{"formula": "β-Si₃N₄(0001) slab", "case": "4.4 Å thick film", "xc": "PW91", "electron affinity [eV]": 4.62, "expt.": "Si3N4 (amorphous): electron affinity 2 eV"}
{"formula": "Ta₂Pt₂S₅ClSe₂", "sg": "No. 156", "case": "widely separated impurity pair", "xc": "DFT-LDA", "remark": "doubtful: the cells may differ in a second way, such as a distortion that only some of them made, so their differences needn't come from the stated change", "density of states within about 0.4 eV of the Fermi level [states/eV per atom]": 0.378}